amorphous In-Zn oxide (In:Zn = 2:1), In atom (bonded to 5 O; 3.77 Å from the defect) at interstitial H (charge -1; as H on metal; nearest metals In at 1.8 Å, In at 1.9 Å, Zn at 2.9 Å, In at 3.0 Å and Zn at 3.4 Å) by HSE06 on r²SCAN geometries (remark: such values missed their lab check, which had only other elements; a learned potential made the glass; usually not the lowest form at this charge) => ¹¹⁵In NQCC (C_Q) 260 MHz
amorphous SiO2 with 4.1×10¹⁴ OH/cm², tetrakis(dimethylamido)hafnium adsorbed on a full inhibitor layer of tris(dimethylamino)(methyl)silane (bound by SiMe(NMe2)3 + H* → SiC5H15N2* + C2H7N; 1.4 per nm²), 1.45 nm² cell, gas at 10 Pa by transition-state theory on HSE06-D3(BJ)//r²SCAN+rVV10 (remark: not checked against measurements; one patch of a glass that a learned potential made; the slab has a lower form; with estimated vibrations) => log10 θ_mol,eq (fractional, non-reactive) at 250 °C -6.6